Computed values

Calculations on an interstitial As atom ($\mathrm{As_{i}}$) in w-AlN (neutral charge state with 1 unpaired electron) with PBEsol (partly with r²SCAN force constants) + T-matrix (remark: not checked against measurements; leaves out scattering by the defect's spin or reorientation) yield a lowest resonant phonon-scattering frequency (sharp or broad, from the scattering phase shifts) of 3.1 THz.
Calculations on the K-B pair ($\mathrm{K_{i}}$–$\mathrm{B_{Si}}$) in alpha-quartz SiO$_2$ (#154) (charge-state-specific ground-state geometry) with DD-r²SCAN (remark: not checked against measurements) yield a relaxation volume (charge +1, Fermi level at the valence band top) of 36.6 Å³ and a relaxation volume (charge +1, Fermi level at the conduction band bottom) of 57.3 Å³.
Calculations on the removal of one surface atom as HfBr4(g) on rearranged form of bare monoclinic HfO2(001), after adsorbing 11.4 HBr per nm² (1.05 nm² cell) with rev-vdW-DF2//r²SCAN+rVV10 (remark: not checked against measurements; a rebuilt layer, which a real surface needn't reach; an upper bound) yield a removal energy (at the easiest site found, with any ligands taken from the surface) of 2.13 eV.
With RPBE, we obtain for an O_3≡Si• defect near the SiO$_2$/Si(001) interface (model 2) (2.6 Å into the amorphous SiO2 from interface 1, total charge 0, reaction: Si• + NH3 → Si-NH2 + H) (remark: one path at one site in one model; the bonds that change differ from those named; the released atom ends up bonded, not free; only one step of a longer route, starting from an intermediate; not checked against measurements) an energy of the final state relative to the neutral dangling bond alone and NH3 in the gas of -0.14 eV.